First-principles data

Crystal, Space group, Theory, La 5d contribution to N(EF) in states per eV per La atom, La 4f contribution to N(EF) in states per eV per La atom, Ru 4d contribution to N(EF) in states per eV per Ru atom, Pd 4d contribution to N(EF) in states per eV per Pd atom, Ge 4s contribution to N(EF) in states per eV per Ge atom, Ge 4p contribution to N(EF) in states per eV per Ge atom
LaRuPdGe2, I-4m2, r²SCAN, 0.66, 0.084, 0.73, 0.23, 0.031, 0.23